DFT results

vdW-DF run on tetragonal Mg₃SnTe₄ in P4/mmm finished: volume = 30.3 Å3/atom